r2SCAN-D4//ωB97X-D3(BJ) run on gas-phase dissociation Si(NMe2)3(OMe) → Si(NMe2)3 + OCH3 (remark: not checked against measurements) finished: bond dissociation energy D_0 = 4.80 eV
r2SCAN-D4//ωB97X-D3(BJ) run on the gas-phase dissociation ZrCl2Br → ZrCl2 + Br (remark: not checked against measurements) finished: bond dissociation energy D_0 = 4.64 eV
CCSD(T)//ωB97X-D3(BJ) run on YCl2(NCO) → YCl2 + NCO (gas phase) (remark: not checked against measurements) finished: bond dissociation energy D_0 = 5.36 eV
r2SCAN-D4//ωB97X-D3(BJ) run on gas-phase dissociation InCl2(SMe) → InCl2 + SMe (remark: not checked against measurements) finished: bond dissociation energy D_0 = 2.65 eV
ωB97M-V//ωB97X-D3(BJ) run on Pt(CO)3(PH3) → Pt(CO)2(PH3) + CO (gas phase) (remark: not checked against measurements) finished: bond dissociation energy D_0 = 0.67 eV
B2GP-PLYP-D3(BJ)//ωB97X-D3(BJ) run on gas-phase dissociation TaCl5(PMe3) → TaCl5 + PMe3 (remark: not checked against measurements) finished: bond dissociation energy D_0 = 1.60 eV
B2GP-PLYP-D3(BJ)//ωB97X-D3(BJ) run on the gas-phase dissociation SnCl2(C2H4) → SnCl2 + C2H4 (remark: not checked against measurements) finished: bond dissociation energy D_0 = 0.37 eV
PBE0-D3(BJ)//ωB97X-D3(BJ) run on removal of one hydrogen atom from an isolated SO2H2 molecule to leave HSO2 (remark: not checked against measurements) finished: bond dissociation energy D_0 = 2.83 eV
CCSD(T)//ωB97X-D3(BJ) run on SiCl2(OH)2 → SiCl2(OH) + OH (gas phase) (remark: not checked against measurements) finished: bond dissociation energy D_0 = 5.71 eV
B2GP-PLYP-D3(BJ)//ωB97X-D3(BJ) run on gas-phase dissociation PH2(OMe) → PH2 + OCH3 (remark: not checked against measurements) finished: bond dissociation energy D_0 = 3.33 eV
CCSD(T)//ωB97X-D3(BJ) run on removal of one hydrogen atom from an isolated CHCl2I molecule to leave CCl2I (remark: not checked against measurements) finished: bond dissociation energy D_0 = 3.92 eV
ωB97M-V//ωB97X-D3(BJ) run on removal of one fluorine atom from an isolated PF2Br molecule to leave PFBr (remark: not checked against measurements) finished: bond dissociation energy D_0 = 5.30 eV
r2SCAN-D4//ωB97X-D3(BJ) run on gas-phase dissociation TiCl3(NHtBu) → TiCl2(NHtBu) + Cl (remark: not checked against measurements) finished: bond dissociation energy D_0 = 4.36 eV
ωB97M-V//ωB97X-D3(BJ) run on gas-phase dissociation AlMe2(NCO) → AlMe2 + NCO (remark: not checked against measurements) finished: bond dissociation energy D_0 = 5.53 eV
ωB97M-V//ωB97X-D3(BJ) run on the gas-phase dissociation C4F10 → C2F5 + C2F5, parent molecule: decafluorobutane (remark: not checked against measurements) finished: bond dissociation energy D_0 = 3.77 eV
B2GP-PLYP-D3(BJ)//ωB97X-D3(BJ) run on gas-phase dissociation FeCp(SiH3)(CO)2 → Fe(SiH3)(CO)2 + Cp (remark: not checked against measurements; the double hybrid and the other functionals disagree; a ground state's spin is unsure) finished: bond dissociation energy D_0 = 5.23 eV
r2SCAN-D4//ωB97X-D3(BJ) run on the gas-phase dissociation TaCl5(py) → TaCl5 + pyridine, py: pyridine (remark: not checked against measurements) finished: bond dissociation energy D_0 = 1.24 eV
B2GP-PLYP-D3(BJ)//ωB97X-D3(BJ) run on gas-phase dissociation HfMeF2 → HfF2 + CH3 (remark: not checked against measurements; the spin-orbit correction may lower a closed shell slightly too much) finished: bond dissociation energy D_0 = 2.98 eV
B2GP-PLYP-D3(BJ)//ωB97X-D3(BJ) run on the gas-phase dissociation CH2Br → CH2 + Br (remark: not checked against measurements) finished: bond dissociation energy D_0 = 3.33 eV
r2SCAN-D4//ωB97X-D3(BJ) run on CoCl2(C2H4) → CoCl2 + C2H4 (gas phase) (remark: not checked against measurements) finished: bond dissociation energy D_0 = 0.66 eV
PBE0-D3(BJ)//ωB97X-D3(BJ) run on removal of one hydrogen atom from an isolated CHCl2Br molecule to leave CCl2Br (remark: not checked against measurements) finished: bond dissociation energy D_0 = 3.75 eV
r2SCAN-D4//ωB97X-D3(BJ) run on the gas-phase dissociation InMe2(GeH3) → InMe2 + GeH3 (remark: not checked against measurements) finished: bond dissociation energy D_0 = 2.47 eV
PBE0-D3(BJ)//ωB97X-D3(BJ) run on gas-phase dissociation Ru(PhEt)(chd) → Ru(chd) + PhEt, PhEt: ethylbenzene, chd: 1,3-cyclohexadiene (remark: not checked against measurements) finished: bond dissociation energy D_0 = 3.14 eV
B2GP-PLYP-D3(BJ)//ωB97X-D3(BJ) run on gas-phase dissociation Hf(NMe2)2(OMe) → Hf(NMe2)(OMe) + NMe2 (remark: not checked against measurements) finished: bond dissociation energy D_0 = 3.75 eV